DFT results

| Formula | Space group | System | Method | Remark | Result |
|---|---|---|---|---|---|
| orthorhombic perovskite zinc metagermanate | - | Ti(Ge) center, 1/8 substitution | PBEsol+DMFT | - | largest long-lived d-shell local moment in the paramagnetic state 0.008 μB; highest instantaneous on-site magnetic moment of the d electrons 1.174 μB |
| ZrTi2PdSi4 | Pm | Ge(Si) center (next to 2 Pd, 2 Si and 4 Ti), 6.25% Ge substitution | LDA | - | N(E) within ~0.4 eV of EF 0.516 states/eV per atom |
| NbMnCoGa | F-43m | - | PBEsol | - | lattice parameter a 5.873 Å |
| InGa3N3As | Cm | (010) surface, 3.5 Å film | HSE06 | doubtful: it includes the strain energy of another functional's geometry | γ_surf 0.26 J m⁻² |